{"compound": "CH4N2Te", "space_group": "P4/nmm", "method": "rev-vdW-DF2", "volume [Å³ per atom]": 13.5}
{"compound": "Ru3NiAl4", "space_group": "Cmmm", "system": "+1.6% strain applied along the [001] axis", "method": "DFT (r2SCAN)", "density of states within about 0.2 eV of the Fermi level [states/eV per atom]": 0.478, "energy relative to the unstrained cell [meV/atom]": 2.582, "uniaxial stress, positive in tension [GPa]": 3.977}
{"compound": "C5H13N3O3", "space_group": "P-1", "system": "-1% biaxial strain in the (001) plane", "method": "rev-vdW-DF2", "remark": "doubtful", "hole mass (harmonic mean over directions) [m_e]": 8.854}
{"compound": "MnFePtNi", "space_group": "P4mm", "system": "external pressure of 6 GPa", "method": "DFT-PBEsol", "remark": "not the ground state", "change in volume [%]": -2.989}
{"compound": "Mn2Ru5RhGa4", "space_group": "Cm", "method": "TASK", "remark": "not the ground state", "net magnetic moment [μB per atom]": 0.50}
{"compound": "RbMnBiCl6", "space_group": "P312", "method": "PET-OMat-S (machine-learned potential)", "shear modulus (Hill average) [GPa]": 5.38, "Young's modulus (Hill average) [GPa]": 14.25, "elastic constant C11 [GPa]": 28.84, "elastic constant C12 [GPa]": 16.36, "elastic constant C13 [GPa]": 9.26, "elastic constant C33 [GPa]": 12.19}
{"compound": "Ti2Rh2Co2ZnAl", "space_group": "Imma", "method": "DFT-PBEsol", "longitudinal speed of sound in a polycrystal [km/s]": 6.107, "transverse speed of sound in a polycrystal [km/s]": 3.029, "elastic Debye temperature [K]": 432.9}
{"compound": "Sc2FeVO6", "space_group": "R3", "method": "rMS-RPBEl", "density of states within about 0.2 eV of the Fermi level [states/eV per atom]": 0.996, "spin polarisation near the Fermi level [%]": 18.39, "largest spin moment on one atom [μB]": 3.882}
{"compound": "Mn3Co4", "space_group": "I4/mmm", "method": "DFT-PBEsol", "remark": "doubtful", "net magnetic moment [μB per atom]": 1.90}
{"compound": "Ag8In", "space_group": "I4/mmm", "method": "DFT (r2SCAN)", "remark": "doubtful: the k-mesh, or the interpolation on it, may be too coarse", "density of states within about 0.2 eV of the Fermi level [states/eV per atom]": 0.260}
{"compound": "K2MgH4", "space_group": "I4/mmm", "method": "DFT-PBEsol", "remark": "without LO-TO splitting", "highest zone-center phonon frequency [cm⁻¹]": 1197}
{"compound": "BaBi2Sc2S7", "space_group": "R32", "method": "hybrid DFT (HSE06)", "volume [Å³ per atom]": 36.5}
{"compound": "MnMoPtNi", "space_group": "Pmmm", "method": "PBEsol+SOC", "remark": "doubtful", "net magnetic moment [μB per atom]": 0.28}
{"compound": "TlCdCrBr6", "space_group": "P312", "system": "fixed TlCdCrCl6 cell", "method": "rMS-RPBEl", "largest spin moment on one atom [μB]": 2.959}
{"compound": "CoPd5", "space_group": "C2/m", "method": "PBEsol+DMFT", "calculated band gap [eV]": 0.00}
{"compound": "PdPbS", "space_group": "Pca21", "system": "fixed PdSnS cell", "method": "DFT (r2SCAN)", "elastic Debye temperature [K]": 256.4}